Simulation summary

We ran r²SCAN on an O atom (bonded to 3 In and 1 Zn; 3.98 Å from the defect) at interstitial H (charge +1; as a hydroxyl; nearest metals Zn at 2.5 Å, Ga at 2.6 Å, In at 2.6 Å, Zn at 2.9 Å and In at 3.1 Å) in amorphous InGaZnO4 (cooled at 270 K/ps) (remark: not checked against measurements; a learned potential made the glass; without the cell's charged background, about 0.2 eV higher per unit of positive charge; with the core hole its sign may differ) and found that its initial-state O 1s core-level binding energy shift relative to the O average in the defect-free film is -0.08 eV and its initial-state ΔBE(O 1s) vs. the same atom without the defect is -0.02 eV.